With PET-OMat-S+D3(BJ) (machine-learned potential), we obtain for SnPtS4 in P2/m, monoclinic (external pressure of 2 GPa) (remark: without LO-TO splitting) a top zone-centre optical mode of 343 1/cm.